Computed values

TaNbMo2P4 (Pmm2)
functional: mBEEF
density of states within about 0.2 eV of the Fermi level: 0.402 states/eV per atom